Cr2MoO6 (P321); r²SCAN+U; calculated lowest direct bandgap: 1.40 eV
MgSr4Te5 (I4, no. 79); HSE; calculated lowest direct bandgap: 2.82 eV; bandgap calculated with spin–orbit coupling (SOC): 2.29 eV
AlMgAsTe (Pca21, no. 29); HSE; calculated lowest direct bandgap: 2.81 eV; bandgap calculated with spin–orbit coupling (SOC): 2.63 eV
YVO4 (I41/amd); PBE0; calculated lowest direct bandgap: 5.36 eV; mass density: 4.26 g/cc; energy relative to competing phases: -204 meV/atom; vs measured: band gap 3.8 eV, density 4.22 g/cm³ (298 K)
VMgS2 (R-3m, no. 166); HSE; calculated lowest direct bandgap: 2.96 eV
NbTiAgO5 (P21/m, no. 11); HSE; calculated lowest direct bandgap: 3.62 eV
ZnP2O6N2H6 (P-3); HSE; calculated lowest direct bandgap: 6.98 eV
ZrMgKF7 (P21/c, no. 14); HSE; calculated lowest direct bandgap: 8.43 eV